First-principles data

O vacancy with 2 added H atoms near the amorphous Al₂O₃/amorphous InGaZnO₄ interface, d_int = 1.6 Å (in a-InGaZnO₄, from interface #2) / r²SCAN (remark: one site in one model; a metastable level in HSE06; the glass itself may hold the carrier; the passivant doesn't stay bonded at the defect; the same calculation in HSE06 missed its lab check) / thermodynamic transition level ε(+1/0) relative to the valence band maximum of amorphous InGaZnO₄: 1.23 eV
N on O's site with added F near the interface of amorphous SiO2 on amorphous InGaZnO4 (model 2), 1.5 Å into the amorphous InGaZnO4 from interface 1 / HISS (remark: one site in one model; includes a wider rearrangement of the stack; an unsure charge correction; the same calculation in HSE06 missed its lab check) / thermodynamic transition level ε(+3/+2) relative to the valence band maximum of amorphous InGaZnO₄: 1.45 eV